Simulation summary

r2SCAN run on Ga2Al2Sb3As [Fmm2] (remark: doubtful: it includes the strain energy of another functional's geometry) finished: ΔE_mix vs. P4̄m2 GaAlAs₂ and P4̄m2 GaAlSb₂ = 15.96 meV/atom